Simulation summary

| crystal | case | theory | remark | energy of solution of N from HF and NH₃, releasing H₂O [eV per N] | magnitude of the doping-induced change in the vacuum-level step [eV] |
|---|---|---|---|---|---|
| freestanding Hf₀.₅Zr₀.₅O₂ membrane with (101) faces and 6 cation layers, derived from the tetragonal P42/nmc polymorph | indexed on a 3.6 × 3.6 × 5.2 Å cell, Hf and Zr in alternate planes, bare, doped with 1 N for O and 1 F for O per 45 Å² cell, dopants in the middle layers | PBEsol on r2SCAN+rVV10 geometries | not checked against measurements; the doped film is only metastable | 1.777 | 0.13 |